Simulation summary

1. reaction Ta((CH3)3CN)(NH3)* → Ta((CH3)3CN)(NH2)* + H* on N-terminated ε-TaN(10-11): r2SCAN+rVV10//rev-vdW-DF2 (remark: this method puts whole depositions too far uphill) energy of reaction with all species adsorbed separately -1.77 eV
2. the reaction W(CH3C(CH2)(CH3)N)((CH3)3CN)* → W((CH3)3CN)* + CH3C(CH2)(CH3)N* on Si-terminated tetragonal WSi2(112): optB88-vdW//rev-vdW-DF2 (remark: this method puts whole depositions too far uphill) energy of reaction with all species adsorbed separately 0.23 eV
3. the reaction Ru(acac)* → Ru(CH3C(O)CC(CH3)O)* + H* on Ru/Si-terminated CsCl-type RuSi(110), acac: acetylacetonate: r2SCAN+rVV10//rev-vdW-DF2 (remark: this method puts whole depositions too far uphill) energy of reaction with all species adsorbed separately 0.12 eV
4. the reaction NO* → N* + O* on Si-terminated TaSi2(10-12): RPBE//rev-vdW-DF2 (remark: not checked against measurements; the surface itself rearranges) energy of reaction with all species adsorbed separately -3.14 eV
5. CH4* → CH3* + H* on Mo(321) precovered with 5.4 C/nm², 1.11 nm² cell: optB88-vdW//rev-vdW-DF2 (remark: not checked against measurements; the surface itself rearranges; the layer rearranges into a lower form than its reference; the layer has a lower arrangement that the search missed) energy of reaction with all species adsorbed separately -1.13 eV
6. step in which adsorbed CH2CHCHCHO and adsorbed O react to give adsorbed CH2CHCHCO and adsorbed OH on Ir(211): optB88-vdW//rev-vdW-DF2 (remark: not checked against measurements) energy of reaction with all species adsorbed separately 0.30 eV
7. a-Si3N4 surface bearing 4.3 NH2 groups and 4.3 NH groups per nm², reaction N-H* + MoCl5 → N-MoCl4* + HCl at a full inhibitor layer of butylamine (bound by BuNH2 → C4H11N*; 1.7 per nm²), less one molecule per cell,, 1.16 nm² cell: rev-vdW-DF2//r2SCAN+rVV10 (remark: not checked against measurements; its edge-sharing tetrahedra may be unusually reactive; one patch of a glass that a learned potential made; the slab has a lower form) energy of the adsorbed products relative to the separated reactants -1.64 eV
8. reaction Al(CH3)2* → Al(CH3)* + CH3* on Al/Ni-terminated NiAl(110) precovered with 6.4 CH per nm², 0.94 nm² cell: rev-vdW-DF2 (remark: this method puts whole depositions too far uphill; the layer rearranges into a lower form than its reference; the layer has a lower arrangement that the search missed) energy of reaction with all species adsorbed separately 0.24 eV
9. OSiO(a) → SiO(a) + O(a) on the Al-terminated (110) face of Al3Ta: rev-vdW-DF2 (remark: not checked against measurements) energy of reaction with all species adsorbed separately 0.62 eV
10. surface reaction SiCl* + H* → HCl* + Si* on the Cu(111) surface: optB88-vdW//rev-vdW-DF2 (remark: not checked against measurements) energy of reaction with all species adsorbed separately 1.33 eV
11. amorphous Al2O3 surface with an OH density of 7.2 nm⁻², reaction Mo(CO)6 → Mo(CO)5* + CO at a full inhibitor layer of (dimethylamino)dimethyl(octyl)silane (bound by SiMe2(nOct)(NMe2) + H* → SiC10H23* + C2H7N; 2.7 per nm²), less one molecule per cell,, 1.11 nm² cell: HSE06-D3(BJ)//r2SCAN+rVV10 (remark: not checked against measurements; one patch of a glass that a learned potential made; the separated products may be too high; the slab has a lower form) reaction energy between isolated reactants and isolated products 0.90 eV
12. the reaction RuCl(CO)3* → Ru(CO)3* + Cl* on Ru(0001): optB88-vdW//rev-vdW-DF2 (remark: this method puts whole depositions too far uphill) energy of reaction with all species adsorbed separately -0.10 eV
13. the reaction AlH(CH3)2* + ScBr3* → AlH(CH3)2Br* + ScBr2* on Al/Sc-terminated Al3Sc(111): r2SCAN+rVV10//rev-vdW-DF2 (remark: this method puts whole depositions too far uphill) energy of reaction with all species adsorbed separately 0.92 eV
14. amorphous Ta2O5 with 4.7 OH per nm², reaction [C4H9S]* + HfCl4 → Cl* + [C4H9S]HfCl3* at a full inhibitor layer of butanethiol (bound by BuSH + OH* → C4H9S* + H2O; 3.1 per nm²), less one molecule per cell,, 1.27 nm² cell: ωB97M-V//r2SCAN+rVV10 (remark: not checked against measurements; one patch of a glass that a learned potential made; the slab has a lower form) energy of the adsorbed products relative to the separated reactants -2.02 eV, reaction energy between isolated reactants and isolated products 0.51 eV
15. scission of CH3CHCH* into CH3CCH* and H* on the (011) face of IrSi terminated by Si (axes b < a < c): RPBE//rev-vdW-DF2 (remark: not checked against measurements) energy of reaction with all species adsorbed separately 0.23 eV
16. amorphous SiO2 surface with an OH density of 4.1 nm⁻², reaction [C4H12NSi]* + Mo(cht)(CO)3 → [C4H12NSi]Mo(cht)(CO)2* + CO (Mo(cht)(CO)3 = tricarbonyl(cycloheptatriene)molybdenum) at a full inhibitor layer of bis(dimethylamino)dimethylsilane (bound by SiMe2(NMe2)2 + H* → SiC4H12N* + C2H7N; 2.1 per nm²), less one molecule per cell,, 1.45 nm² cell: r2SCAN+rVV10 (remark: not checked against measurements; one patch of a glass that a learned potential made; the reference layer relaxed to a lower form; the slab has a lower form) energy of the adsorbed products relative to the separated reactants 0.67 eV, reaction energy between isolated reactants and isolated products 0.87 eV
17. W(110) with a terrace Cl coverage of 0.9 nm⁻², etch step *W + *Cl → WCl(g) (the W is an adatom, and takes Cl from the terrace), 1.13 nm² cell: rev-vdW-DF2//r2SCAN+rVV10 (remark: not checked against measurements) reaction energy excluding product desorption 0.33 eV, ΔE_r to the lowest-energy adsorbed product found 0.08 eV
18. the reaction CHCC* → CH* + C2* on Si-terminated CoSi2(111) precovered with 16.1 Si per nm², 1.12 nm² cell: r2SCAN+rVV10//rev-vdW-DF2 (remark: not checked against measurements; the products may have a lower form, or attract) energy of reaction with all species adsorbed separately 1.71 eV
19. the reaction CH2CHCH2* → CH2CH* + CH2* on Ni-terminated δ-Ni2Si(100) (axes b < a < c): r2SCAN+rVV10//rev-vdW-DF2 (remark: not checked against measurements) energy of reaction with all species adsorbed separately 0.72 eV
20. amorphous HfO2 surface with an OH density of 6.7 nm⁻², reaction HfCp(NMe2)3 → HfCp(NMe2)3* (between the inhibitors; HfCp(NMe2)3 = (cyclopentadienyl)tris(dimethylamido)hafnium) at a full inhibitor layer of 1,3-dimethylimidazol-2-ylidene (bound by IMe + H* → C5H9N2*; 0.8 per nm²), 1.19 nm² cell: r2SCAN+rVV10 (remark: not checked against measurements; one patch of a glass that a learned potential made) energy of the adsorbed products relative to the separated reactants -1.92 eV
21. CH2N* dissociation to HCN* + H* on the IrAl(110) surface exposing both Al and Ir: RPBE//rev-vdW-DF2 (remark: not checked against measurements) energy of reaction with all species adsorbed separately 0.29 eV
22. CHCHC* → CHC* + CH* on the Al-terminated γ-TiAl (110) surface: rev-vdW-DF2 (remark: not checked against measurements) energy of reaction with all species adsorbed separately -0.46 eV
23. hydroxylated ZrO2(-111) in the monoclinic phase, with 4.5 bridging OH/nm², reaction Hf(OtBu)4 → Hf(OtBu)3* + OtBu* (Hf(OtBu)4 = tetrakis(tert-butoxo)hafnium), 1.33 nm² cell: optB88-vdW//r2SCAN+rVV10 (remark: not checked against measurements) energy of the adsorbed products relative to the separated reactants -2.05 eV
24. B- and P-doped silica glass with B:P:Si = 3:2:14 (simulated as Si28B6P4O75), reaction P-O + H2 → P-H + H-O of one molecule with one P-O bond, at one 1.57 Å bond picked for a low product, with the attacked P bonded to 4 O, and the leaving O to 1 P and 1 Si at an angle of 163° to the bond: r2SCAN+rVV10 (remark: this method missed its lab check on reaction energies; the glass is a bond-switching model) Δ_rE relative to the infinitely separated molecule and glass, negative if exoergic -0.23 eV
25. CH2C* → CH2* + C* on Ni(111): r2SCAN+rVV10//rev-vdW-DF2 (remark: not checked against measurements) energy of reaction with all species adsorbed separately 0.84 eV
26. surface reaction Al(CH3CH(CH2)CH3)2(acac)(ads) → Al(CH3CH(CH2)CH3)(acac)(ads) + CH3CH(CH2)CH3(ads) on Al/Rh-terminated RhAl(110), acac: acetylacetonate: optB88-vdW//rev-vdW-DF2 (remark: this method puts whole depositions too far uphill) energy of reaction with all species adsorbed separately -0.42 eV
27. reaction Al(CH3)* + H* → Al* + CH4* on Al/Co-terminated CoAl(110): rev-vdW-DF2 (remark: this method puts whole depositions too far uphill) energy of reaction with all species adsorbed separately 0.99 eV
28. Si(100)-2×1 fully covered by H–Si–Si–OH dimers with the same orientation along the row, reaction O-H* + Ru(EtCp)2 → O-Ru(EtCp)* + EtCpH (Ru(EtCp)2 = bis(ethylcyclopentadienyl)ruthenium) at a full inhibitor layer of (dimethylamino)trimethylsilane (bound by SiMe3(NMe2) + H* → SiC3H9* + C2H7N; 3.4 per nm²), less one molecule per cell,, 1.18 nm² cell: r2SCAN+rVV10 (remark: not checked against measurements) energy of the adsorbed products relative to the separated reactants 1.42 eV
29. otherwise H-terminated 4H-SiC(0001), reaction CH3* + H* → CH2* + H2(g) (elimination from an adsorbed fragment; the group's H leaves with the other site's H, and its C atom bonds to that site) at two neighbouring top atoms (Si-CH3 and Si-H), 0.98 nm² cell: HSE06-D3(BJ)//r2SCAN+rVV10 with a CCSD(T) cluster correction (remark: not checked against measurements) ΔE_rxn (to separated products) 2.75 eV, reaction energy (to the adsorbed products, before desorption) 2.70 eV, gaseous product desorption energy 0.06 eV
30. the reaction cyclo[CCCHCHCH]* → CHCHCHCC* on Al-terminated RuAl(100): RPBE//rev-vdW-DF2 (remark: not checked against measurements) energy of reaction with all species adsorbed separately 1.35 eV
31. surface reaction BF(ads) → B(ads) + F(ads) on Rh(211): RPBE//rev-vdW-DF2 (remark: not checked against measurements) energy of reaction with all species adsorbed separately 0.84 eV
32. reaction cyclo[CH(SiCl)CHCHCHCH]* → cyclo[CH(Si)CHCHCHCH]* + Cl* on Si-terminated hexagonal MoSi2(10-11): RPBE//rev-vdW-DF2 (remark: not checked against measurements) energy of reaction with all species adsorbed separately -0.35 eV